With PBEsol, we obtain for tetragonal WNi3 in #139 (at p = 5 GPa) a mean density of states in a window of roughly ±0.2 eV centred on E_F of 0.662 states/eV per atom and a mean carrier speed at the Fermi energy of 3.189 10⁵ m/s. With LDA, we obtain for Ta3Sn in Pm-3n a mean density of states in a window of roughly ±0.2 eV centred on E_F of 1.240 states/eV per atom. Calculations on cubic PdIn in #221 with PBEsol yield a mean density of states in a window of roughly ±0.2 eV centred on E_F of 0.345 states/eV per atom and a mean carrier speed at the Fermi energy of 10.05 10⁵ m/s. With r2SCAN, we obtain for cubic Nb6PtGa in #200 a mean density of states in a window of roughly ±0.2 eV centred on E_F of 1.410 states/eV per atom. Calculations on orthorhombic WB (under uniaxial strain of -0.5% in the [001] direction) with r²SCAN+SOC yield a mean density of states in a window of roughly ±0.2 eV centred on E_F of 0.382 states/eV per atom, a mean carrier speed at the Fermi energy of 6.694 10⁵ m/s, an energy relative to the unstrained structure of 0.333 meV atom⁻¹ and a uniaxial stress (+ tensile, − compressive) of -2.038 GPa. Calculations on hexagonal TiAgZn in #187 with PBEsol yield a mean density of states in a window of roughly ±0.2 eV centred on E_F of 0.637 states/eV per atom, a mean carrier speed at the Fermi energy of 3.397 10⁵ m/s, an arithmetic mean of the Voigt and Reuss shear moduli of 39.94 GPa, a polycrystalline Young's modulus (Hill) of 108.1 GPa, a second-order elastic constant C11 of 229.5 GPa and a second-order elastic constant C12 of 88.72 GPa. Calculations on Nb3Pt4 in I4/mmm with LAK yield a mean density of states in a window of roughly ±0.2 eV centred on E_F of 0.551 states/eV per atom. With MS-PBEl, we obtain for rhombohedral VSn2S3Se3 in #146 a mean density of states in a window of roughly ±0.2 eV centred on E_F of 0.277 states/eV per atom. With HSE06, we obtain for hexagonal Mo4AlSnC2 in #187 (in the unit cell of Nb4AlSnC2) a mean density of states in a window of roughly ±0.2 eV centred on E_F of 0.568 states/eV per atom. Calculations on Zr2GaN in R-3m with r²SCAN+rVV10 yield a mean density of states in a window of roughly ±0.2 eV centred on E_F of 0.369 states/eV per atom and a mean carrier speed at the Fermi energy of 4.884 10⁵ m/s. With r2SCAN, we obtain for SrPd7 in Fm-3m (on the lattice of CaPd7) a mean density of states in a window of roughly ±0.2 eV centred on E_F of 1.259 states/eV per atom. Calculations on orthorhombic RuNiCuAl3 in #38 with HSE06 yield a mean density of states in a window of roughly ±0.2 eV centred on E_F of 0.371 states/eV per atom. Calculations on TaPd2Ni in P4/mmm with r²SCAN-L yield a mean density of states in a window of roughly ±0.2 eV centred on E_F of 1.364 states/eV per atom, a mean carrier speed at the Fermi energy of 1.931 10⁵ m/s, a near-E_F spin polarization of 39.33 % and a maximum local spin moment of 0.330 μ_B. Calculations on hexagonal LaNiBi in #194 with LDA yield a mean density of states in a window of roughly ±0.2 eV centred on E_F of 0.541 states/eV per atom. With HSE12s+SOC, we obtain for BaAgZnAl2 in Imm2 a mean density of states in a window of roughly ±0.2 eV centred on E_F of 0.563 states/eV per atom. With HSE06, we obtain for hexagonal Sc3CoAl3Ge2 in #189 a mean density of states in a window of roughly ±0.2 eV centred on E_F of 0.224 states/eV per atom.